Calculated properties

Task: estimate the r2SCAN+rVV10 result for LiInPaCl6 (P-31c).
Answer: magnetization 0.044 T

Q: What does DFT (r2SCAN) give for Hf4NiIr (#97)?
A: The magnetization is 0.048 T and the spin polarization at E_F is -5 %.

Task: estimate the DFT (r2SCAN) result for KAm2F8 (#12).
Answer: magnetization 0.77 T and spin polarization at E_F 100 %

Q: What does DFT (r2SCAN) give for YScRu4 (#216)?
A: The magnetization is 0.071 T and the spin polarization at E_F is -42 %.

Q: What does DFT (r2SCAN) give for Y4ZnAl3 (#44)?
A: The magnetization is 0.067 T and the spin polarization at E_F is 34 %.

Q: What does DFT (r2SCAN) give for MnFe3Pd12 (#123)?
A: The magnetization is 0.92 T and the spin polarization at E_F is -45 %.

Q: What does r2SCAN+rVV10 give for Tl2Pu2TeSe6 (#12)?
A: The magnetization is 0.34 T.

Q: What does r2SCAN+U give for Sr3AlV2O9 (#164)?
A: The magnetization is 0.070 T and the spin polarization at E_F is 100 %.

Task: estimate the r2SCAN+U+rVV10 result for FrV2Cl8 (#12).
Answer: magnetization 0.10 T and spin polarization at E_F 100 %

Q: What does r2SCAN+rVV10 give for Rb2UPuS4 (#10)?
A: The magnetization is 0.41 T and the spin polarization at E_F is 100 %.

Task: estimate the DFT (r2SCAN) result for ZrCoGe (#129).
Answer: magnetization 0.22 T and spin polarization at E_F 22 %

Task: estimate the r2SCAN+U result for SrCuRuO6 (C2).
Answer: magnetization 0.097 T

Task: estimate the DFT (r2SCAN) result for EuGa3(BO3)4 (#5).
Answer: magnetization 0.36 T

Task: estimate the DFT (r2SCAN) result for Ni2Pd3Pt2 (#12).
Answer: magnetization 0.44 T and spin polarization at E_F -44 %

Task: estimate the DFT (r2SCAN) result for Y6NiPd (#26).
Answer: magnetization 0.079 T and spin polarization at E_F 14 %

Task: estimate the DFT (r2SCAN) result for LiCe2GaS5 (#36).
Answer: magnetization 0.12 T

Task: estimate the r2SCAN+rVV10 result for C12H9Cl2CuN3S (Cc).
Answer: magnetization 0.038 T

Q: What does DFT (r2SCAN) give for Fe5Sb2 (#72)?
A: The magnetization is 1.48 T and the spin polarization at E_F is -33 %.

Task: estimate the DFT (r2SCAN) result for Ti3CoBe8 (R3m).
Answer: magnetization 0.28 T and spin polarization at E_F -45 %

Q: What does DFT (r2SCAN) give for MoFe4Ir (#216)?
A: The magnetization is 1.39 T and the spin polarization at E_F is -35 %.

Q: What does r2SCAN+U give for Cu2ScCrO4 (#164)?
A: The magnetization is 0.37 T.

Task: estimate the r2SCAN+U result for Li6MnFe3(PO4)6 (P1).
Answer: magnetization 0.026 T

Task: estimate the r2SCAN+rVV10 result for V2MoTe2Se4 (#156).
Answer: magnetization 0.00 T and spin polarization at E_F -3 %

Q: What does DFT (r2SCAN) give for Nb5Co4P4 (#87)?
A: The magnetization is 0.32 T and the spin polarization at E_F is -19 %.

Task: estimate the DFT (r2SCAN) result for Gd3Ni13B2 (#191).
Answer: magnetization 0.98 T and spin polarization at E_F 34 %

Task: estimate the r2SCAN+rVV10 result for Na3Bi2MnSe6 (#2).
Answer: magnetization 0.16 T

Q: What does r2SCAN+U give for SrCo2SbF8 (#2)?
A: The magnetization is 0.35 T and the spin polarization at E_F is -100 %.

Task: estimate the DFT (r2SCAN) result for Sc11Fe4 (#225).
Answer: magnetization 0.081 T and spin polarization at E_F -5 %

Task: estimate the DFT (r2SCAN) result for Fr2CdZn3F12 (R-3m).
Answer: magnetization 0.080 T and spin polarization at E_F -92 %

Task: estimate the r2SCAN+rVV10 result for CsNp2Cl6 (#12).
Answer: magnetization 0.31 T

Q: What does r2SCAN+rVV10 give for C22H36MnN6O12 (#2)?
A: The magnetization is 0.089 T.

Task: estimate the DFT (r2SCAN) result for Y2AuN (#63).
Answer: magnetization 0.072 T and spin polarization at E_F -35 %